{"compound": "beta-Ga2O3", "space_group": "C2/m, no. 12", "system": "interstitial Ta", "method": "r²SCAN with HSE06 band edges", "remark": "a lower state may be missing; an unsure finite-size correction", "zero phonon line (hole capture at charge +3) [eV]": 2.34, "relaxation energy (hole capture at charge +3) [eV]": 1.32, "mean phonon energy (hole capture at charge +3) [meV]": 55, "classical barrier to nonradiative capture (hole capture at charge +3) [eV]": 0.19, "emission width at 300 K (hole capture at charge +3) [eV]": 0.72}
{"compound": "zinc-blende BAs", "system": "interstitial N", "method": "HSE06", "remark": "a lower state may be missing; this method missed its lab check on levels", "zero phonon line (hole capture at charge -1) [eV]": 0.97, "relaxation energy (hole capture at charge -1) [eV]": 0.16, "mean phonon energy (hole capture at charge -1) [meV]": 61, "lower bound on the Huang Rhys factor (hole capture at charge -1)": 2.6, "classical barrier to nonradiative capture (hole capture at charge -1) [eV]": 1.06, "emission peak if radiative (hole capture at charge -1) [eV]": 0.82}